Calculated properties

| formula | system | method | remark | Ti–F nearest-neighbour bond length for charge +1 [Å] | Ti dopant offset from the lattice site at q = +1 [Å] | Ti–F nearest-neighbour bond length for charge 0 [Å] | Ti dopant offset from the lattice site at q = 0 [Å] | Ti–F nearest-neighbour bond length for charge -1 [Å] | Ti dopant offset from the lattice site at q = -1 [Å] |
|---|---|---|---|---|---|---|---|---|---|
| α-AlF3 | Ti_Al center | DD-RSH-CAM | this charge state isn't settled | 1.82 | 0.00 | 1.90 | 0.00 | 2.02 | 0.00 |